DFT-r2SCAN run on non-crystalline In–Ga–Zn oxide with [In]:[Ga]:[Zn] = 1:3:6, O vacancy holding one H (charge 0; as H on metal; the missing O was bonded to 4 Zn; nearest metals Zn at 1.8 Å, Zn at 2.2 Å, Zn at 2.8 Å, Zn at 2.9 Å and In at 3.4 Å) (remark: not checked against measurements; a learned potential made the glass; it may ionize in a larger cell; this form is never the stable one in HSE06) finished: standard deviation of the full EPR spectrum due to In, Ga and H hyperfine splittings = 670.9 mT, root-mean-square width of the entire electron spin resonance spectrum arising from indium, gallium and hydrogen hyperfine interactions (neglecting the nucleus that broadens it most) = 8.4 mT, spin-density participation ratio normalised to a cell of about 150 atoms = 0.035
r2SCAN+rVV10 + transition-state theory with a kT/h prefactor run on O vacancy near the a-SiO2/monolayer-MoS2 interface, 3.2 Å into the amorphous SiO2 from interface 1, total charge 0, reaction: Si-Si + H2O → Si-OH + H-Si (remark: one path at one site in one model; an end point may not be fully relaxed; may include a change elsewhere in the stack; the reactants have a lower arrangement; not checked against measurements) finished: common logarithm of the forward rate coefficient in s⁻¹, with zero-point correction, at 125 °C = 0.4, common logarithm of the forward rate coefficient in s⁻¹, with zero-point correction, at 400 °C = 5.8
rev-vdW-DF2 run on AlH(N(CH3)2)(a) → Al(N(CH3)2)(a) + H(a) over Al-terminated Ni2Al3(10-11) (remark: this method puts whole depositions too far uphill) finished: ΔE of reaction with adsorbates at infinite separation = 0.09 eV
LDA on PBEsol geometries run on AlRu (Pm-3m), randomly distributed substitutional Ni on Ru sites, concentration 24% on the ruthenium sublattice, 11.8 per 100 sites overall finished: density of states at the Fermi level = 0.56 states/(eV atom)
LAK on r2SCAN geometries run on amorphous In-Ga-Zn oxide (In:Ga:Zn = 4:1:1), O atom (bonded to 3 In; to 4 In without the defect; 3.02 Å from the defect) at an O vacancy holding one H (charge -1; as H on metal; the missing O was bonded to 3 In; nearest metals In at 2.0 Å, In at 2.1 Å, In at 2.3 Å, In at 3.1 Å and In at 3.3 Å) (remark: such values missed their lab check; a learned potential made the glass; metals trap two of the electrons, and in HSE06 such forms are almost never as stable as charge +1; includes a lasting rearrangement of the glass) finished: C_Q (e²qQ/h) of ¹⁷O = 4.38 MHz
PBEsol on HSE06 geometries run on rock-salt MgO, nearest-neighbor Ti_Mg–Ga_Mg pair, charge 0, spin 1/2, about C2v symmetry, nucleus: Ti with 6 O at 2.05 to 2.34 Å, part of the defect and with the most spin (remark: this charge is never the stable one) finished: net spin within the atom's Voronoi cell = 0.893 electrons
TASK run on defect complex V_O + 2 H near the heterointerface of an amorphous Al2O3 film on amorphous SiO2, d_int = 0.5 Å (in a-SiO2, from interface #1) (remark: one site in one model; a metastable level in HSE06; the passivant doesn't stay bonded at the defect; a nearby site is lower; a lower state of another sort isn't counted; includes a wider rearrangement of the stack; the same calculation in HSE06 missed its lab check) finished: +2/+1 CTL referenced to the VBM of amorphous Al2O3 = 3.91 eV
LC-ωPBE-D3(BJ)/SMD//B3LYP-D4 run on reaction of the OH⁻ anion with SiH2(GeH3)–GeH3 (model compound for SiGe) that cleaves the Si–Ge linkage in water, no extra explicit H2O, [etchant] = 1 M, associative mechanism (remark: this method missed its lab check; with so few waters the barrier may be far off; ωB97M-V's barriers for Ge and SiGe are far above those from measured etch rates) finished: ΔG‡ at 25 °C (maximum rise in G from the reactants or any prior minimum) = 33.3 kJ mol⁻¹, log10 of the Eyring rate constant per bond (s⁻¹) at 25 °C and 1 M etchant = 7.0
optB88-vdW//rev-vdW-DF2 run on the reaction Si3H8* + F* → SiH3SiH2SiH2* + HF* on Si-terminated tetragonal MoSi2(112) precovered with 14.5 F per nm², 1.24 nm² cell (remark: the same calculation in rev-vdW-DF2 missed its lab check on clean surfaces' barriers; the surface itself rearranges; an adsorbed state may be short-lived; the layer rearranges into a higher form than its reference, and a lower one may exist; the layer has a lower arrangement that the search missed; the barrier may be far too high, as the path may not begin at the reactant's lowest pose; may include a further rebuilding of the surface) finished: reverse activation barrier from the separately adsorbed products = 2.07 eV
DD-r2SCAN run on wurtzite GaN (P63mc), Ge on Ga's site next to Li on Ga's site, net spin 2 μB at charge +1 and 1 μB at charge 0 finished: charge-state transition level (+1/0) referenced to the VBM = 0.53 eV, charge-state transition level (+1/0) under the CBM = 3.16 eV
r2SCAN+rVV10 run on free-standing GeO2 in the rutile structure (P42/mnm, (101) slab, thickness = 6 cation layers), (2×1) surface cell, 2 × (O → NH) substitution per face per 46 Å² (remark: not checked against measurements) finished: layer-averaged cation Bader charge (cation layer 1 from the surface, mean of top and bottom) = 2.41 e, layer-averaged cation Bader charge (cation layer 2 from the surface, mean of top and bottom) = 2.58 e, layer-averaged cation Bader charge (cation layer 3 from the surface, mean of top and bottom) = 2.59 e
DD-r2SCAN run on ZnGaInO4 (P2/m), nearest-neighbor W_In–Hf_In pair, ordered cation arrangement, In site with 6 O at 2.19 Å average plus In site with 6 O at 2.19 Å average, magnetization 1 μB in charge state +3, 2 μB in charge state +2, metastable geometry in charge state +2 (remark: the pair isn't bound at some charges; such values missed their lab check) finished: relaxation energy in charge state +3, from the equilibrium geometry of charge state +2 = 1.05 eV, Huang–Rhys factor S for relaxation in charge state +3 from the geometry of charge state +2 = 22, ħω_eff, charge state q = +3, along the +3/+2 configuration coordinate = 42 meV, relaxation energy in charge state +2, from the equilibrium geometry of charge state +3 = 1.06 eV, Huang–Rhys factor S for relaxation in charge state +2 from the geometry of charge state +3 = 23, ħω_eff, charge state q = +2, along the +3/+2 configuration coordinate = 41 meV
r2SCAN+rVV10 run on adsorbate-free Mo(110), band of the bend of CH bonded to two C and Co (mixed with the C-C stretch of CH bonded to two C and Co; the 4th highest in wavenumber of 6 such; 2 modes per cell) at the reacting site after the step CoCp(CO)2 → Co(C5H5)(CO)* + CO*, in-plane cell area of 1.1 nm² (remark: such values missed their lab check in r2SCAN+rVV10; the product may have lower forms) finished: harmonic vibrational frequency (intensity-weighted average) = 1003 1/cm, harmonic freq. (deuterated, H → D) = 772 1/cm
ωB97M-V/C-PCM//B3LYP-D4 run on Si-O bond-breaking step in wet etching of low-k SiCOH (modeled by the Si(OSiH3)2(CH3)-OSiH3 cluster) by aqueous H2F3⁻, microsolvated by 3 extra waters, 1 mol/L etchant, associative route (remark: this method missed its lab check) finished: ΔG of the adduct intermediate with respect to the separate reactants at 25 °C = 63.1 kJ mol⁻¹
r2SCAN+rVV10//rev-vdW-DF2 run on reaction Ir(cod)(Cp)* → Ir(Cp)* + cod* on Ir(211) precovered with 7.7 NH per nm², 1.82 nm² cell, cod: 1,5-cyclooctadiene (remark: the same calculation in rev-vdW-DF2 missed its lab check on clean surfaces' barriers; an adsorbate's ring lies on the surface, and has nearly left its metal; DFT didn't follow the whole path) finished: intrinsic activation energy of the surface step, from the adsorbed reactant = 2.94 eV
harmonic transition-state theory on rev-vdW-DF2 run on decomposition of surface-bound NH3 to surface-bound NH2 and H on Rh(211) with 5.6 coadsorbed Cl atoms per nm², in-plane cell area 1.07 nm² (remark: this method missed its lab check on clean surfaces' barriers; the barrier may be too high, as the path starts above the reactants' lowest state; the layer rearranges into a higher form than its reference, and a lower one may exist; any barrier to entering the layer is left out) finished: log10 γ (reaction probability per gas-phase collision with the surface, no blocking by the layer, 300 °C) = -4.4
HSE06 on r2SCAN geometries run on non-crystalline In-Ga oxide of metal composition In:Ga = 1:5, O atom (bonded to 1 In and 2 Ga; 3.23 Å from the defect) at an O vacancy (charge +2; the missing O was bonded to 1 In and 2 Ga; nearest metals Ga at 2.4 Å, Ga at 2.6 Å, In at 2.6 Å, In at 3.0 Å and Ga at 3.1 Å) (remark: such values missed their lab check; a learned potential made the glass; includes a lasting rearrangement of the glass) finished: C_Q (e²qQ/h) of ¹⁷O = 4.02 MHz
r2SCAN with a full core hole run on amorphous In-Ga-Zn oxide (In:Ga:Zn = 5:1:6), O atom (neighbours In at 2.16 Å (which has 5 O), In at 2.19 Å (6 O), In at 2.25 Å (6 O), In at 2.26 Å (6 O)), defect-free, quenched sample 6, 1 eV broadening, energy scale calibrated to ZnO's measured peak (remark: not checked against measurements; a learned potential made the glass) finished: O K-edge XAS peak cross-section (1st of 2 peaks) = 1.07 Mb, O K-edge XANES peak height (absolute cross section, 2nd of 2 peaks) = 1.14 Mb
r2SCAN on HSE06 geometries run on β-Ga2O3 (C2/m), Li on Ga's site next to interstitial H, charge +1, spin 1, on the Ga site with 4 O at a mean 1.84 Å, about Cs symmetry, nucleus: Ga with 4 O at 1.82 to 1.89 Å, 1.89 Å from the atom with the most spin, mean of 2 alike (remark: the isotropic part lacks core polarization; in a test radical the isotropic part was over 25% off the all-electron value) finished: A_iso(⁶⁹Ga) = -39.1 MHz, anisotropic part (A∥ − a_iso)/2 of the ⁶⁹Ga hyperfine interaction = 0.68 MHz
B3LYP-D4/C-PCM run on the first transition state in the aqueous oxidation of the Si-Si bond of SiH3-SiH3 (a cluster model of silicon) by HO2⁻, 2 further explicit waters, etchant at 1 mol/L, multistep oxidation; at this point: Si-O forms finished: internuclear distance of the scissile Si–Si bond to the leaving group = 2.341 angstrom, imag. freq. (abs. value) = 65 1/cm
DFT-HSE06 run on alpha-quartz SiO2, nearest-neighbor Na_i–Al_Si pair, charge -1, spin 1/2, about C1 symmetry, nucleus: Si with 4 O at 1.65 to 1.78 Å, with the most spin (remark: this charge is never the stable one; the isotropic part lacks core polarization) finished: ²⁹Si A-tensor principal component of least magnitude = -1008 MHz, ²⁹Si principal hyperfine coupling constant (intermediate in magnitude) = -1017 MHz, largest-magnitude principal component of A(²⁹Si) = -1139 MHz
rev-vdW-DF2 run on reaction Co(tmeda)Cl2* → CoCl2* + tmeda* on Si-terminated CoSi2(111) precovered with 6.1 I per nm², 1.49 nm² cell, tmeda: tetramethylethylenediamine (remark: this method missed its lab check on clean surfaces' barriers; the layer rearranges into a higher form than its reference, and a lower one may exist; the search may have missed a lower arrangement of the layer; getting through the layer probably has a higher barrier; it binds differently on the clean surface) finished: ΔE_TS relative to the clean surface (gas-phase reference for both) = 1.56 eV
B2GP-PLYP-D3(BJ)//ωB97X-D3(BJ) run on dissociative ionization of the gas-phase tetrahydrofuran adduct ScCl3·thf by electron impact into Cl⁺, neutral ScCl2·thf and 2 electrons, thf: tetrahydrofuran (remark: not checked against measurements) finished: reaction threshold energy from thermochemistry at 0 K = 18.26 eV
PBEsol on HSE06 geometries run on zinc-blende GaAs (F-43m), B on Ga's site next to interstitial H, charge 0, spin 1/2, about C3v symmetry, nucleus: Ga with 4 As at 2.45 to 2.46 Å, 10.49 Å from the atom with the most spin, mean of 3 alike finished: net spin within the atom's Voronoi cell = 0.002 electrons
DFT-r2SCAN run on amorphous Ga-Zn oxide (Ga:Zn = 1:2), O atom (bonded to 1 Ga and 3 Zn at 1.90 to 2.30 Å) (the higher in coupling of 2 such), defect-free, quenched sample 5 (remark: such values missed their lab check; a learned potential made the glass) finished: C_Q (e²qQ/h) of ¹⁷O = 4.88 MHz, quadrupole asymmetry parameter η = 0.22
r2SCAN on HSE06 geometries run on wurtzite AlN (P63mc), Ge on Al's site next to interstitial H, charge -1, spin 1/2, about Cs symmetry, nucleus: Ge with 1 H at 1.66 Å and 3 N at 2.01 to 2.10 Å, part of the defect and with the most spin (remark: this charge is never the stable one) finished: ⁷³Ge quadrupolar coupling constant = 30.6 MHz, net spin within the atom's Voronoi cell = 0.297 electrons
r2SCAN+rVV10 on rev-vdW-DF2 geometries run on pristine TiN(100), ordered monolayer of the carboxylic acid C13H23F3O2 (R-COOH → RCOO* + ½ H2, R = 12,12,12-trifluorododecyl), 3.2 molecules per square nanometre, with 2 in the computational cell (remark: this kind of calculation missed its lab check; such changes were mostly too negative) finished: Φ_coated − Φ_uncoated = 0.98 eV
r2SCAN+rVV10 run on clean β-Si3N4(0001) slab, band of the antisymmetric deformation of CH3 bonded to two Si (the lower in wavenumber of 2 such; one mode per cell) at the reacting site after the step SiMe3(NMe2) → SiMe3* + NMe2*, in-plane cell area of 1.5 nm² (remark: such values missed their lab check in r2SCAN+rVV10; the product may have lower forms) finished: ν̃_harm = 1336 1/cm, harmonic freq. (deuterated, H → D) = 975 1/cm
r2SCAN-D4/SMD//B3LYP-D4 run on aqueous-phase scission of the Si-N linkage of the cluster Si(NH2)F2-NHSiH3 (model for Si3N4) by HO2⁻, keeping the anion's O-O bond unbroken, microsolvated by 3 extra waters, 1 mol/L etchant, associative route (remark: this method missed its lab check; ωB97M-V's Si-N barriers are far below those from measured etch rates) finished: ΔG‡ at 25 °C (maximum rise in G from the reactants or any prior minimum) = 29.5 kJ mol⁻¹, log10 of the Eyring rate constant per bond (s⁻¹) at 25 °C and 1 M etchant = 7.6
LAK on r2SCAN geometries run on non-crystalline In-Zn oxide of metal composition In:Zn = 2:1, Zn atom (bonded to 4 O; 2.37 Å from the defect) at interstitial H (charge -1; as a hydroxyl; nearest metals Zn at 2.4 Å, In at 2.6 Å, In at 2.7 Å, Zn at 2.8 Å and In at 2.9 Å) (remark: such values missed their lab check; a learned potential made the glass; it may ionize in a larger cell; metals trap two of the electrons, and in HSE06 such forms are almost never as stable as charge +1; includes a lasting rearrangement of the glass) finished: nuclear quadrupole coupling constant C_Q of ⁶⁷Zn = 18.7 MHz
binary-encounter-Bethe (BEB) theory on Hartree-Fock orbitals with an ωB97M-V threshold run on gaseous InOCl, name: chlorooxoindium (remark: this method missed its lab check) finished: maximum total EI cross section = 8.86 Å²
HSE06 on r2SCAN+rVV10 geometries run on polar orthorhombic (Pca21) HfO2 with Ti on 6.25% of the cation sites, (001) film, ε_xx = ε_yy = 0%, single SQS cell (Hf30Ti2O64), lowest unconstrained switching pathway found, 32 f.u. switched finished: calculated band-gap energy (at the transition state) = 4.7 eV